DFT results

monoclinic Ba2Pd2Se3S (space group Pm, monoclinic) / ωB97X (remark: doubtful: it includes the strain energy of another functional's geometry) / E_mix (ref. BaPdS2 and BaPdSe2, both Cmcm): 6.328 meV per atom
monoclinic Ba2Pd2SeS3 (space group Pm, monoclinic) / ωB97X (remark: doubtful: it includes the strain energy of another functional's geometry) / E_mix (ref. BaPdS2 and BaPdSe2, both Cmcm): 6.499 meV per atom